Calculated properties

crystal, space group, system, method, calculated band gap [eV], observed
graphite (C), P63/mmc, +2% biaxial strain in the (0001) plane, MS2, 0.00, "unstrained C (graphite, P63/mmc): band gap = 0.0 eV (0 K)"